Formula & Symmetry & Functional & Remark & ΔE$_{f}$ [eV atom⁻¹] \\
\hline
Cd$_{3}$Be$_{2}$S$_{3}$Te$_{2}$ & R3m & r²SCAN & - & -0.62 \\
Mo$_{2}$Ta$_{2}$C$_{3}$ & R3m & r2SCAN+rVV10 & - & -0.37 \\
ordered Cd$_{0.5}$Zn$_{0.5}$Se & Pmc2$_{1}$ & HSE06 & - & -0.81 \\
W$_{5}$Ta$_{3}$ & Cmmm & AM05 & - & -0.09 \\
HgGeF$_{6}$ & R$\bar{3}$ & RPA@r2SCAN & doubtful: it includes the strain energy of another functional's geometry & -2.17 \\
Pd$_{2}$Ba & P6/mmm & optB88-vdW & - & -0.55 \\
SrSi$_{4}$O$_{9}$ & P$\bar{6}$c2 & PBEsol & - & -2.92 \\
Ba$_{3}$B$_{2}$Hf$_{3}$O$_{12}$ & P$\bar{6}$2m & LDA & doubtful: it includes the strain energy of another functional's geometry & -3.62 \\